Calculated properties

trigonal Ti2HfC3 (P-3m1, no. 164) by DFT-r2SCAN => ΔEf -1.03 eV per atom
Ga2AlP2N (Cm) by DFT-PBEsol => ΔEf -0.46 eV per atom